Calculated properties

r2SCAN run on Rb2CrSe2 (space group Ibam) finished: maximum local magnetic moment = 3.36 Bohr magnetons, saturation magnetization = 0.00 T, energy change from FM to the most stable non-FM ordering = -41 meV per magnetic atom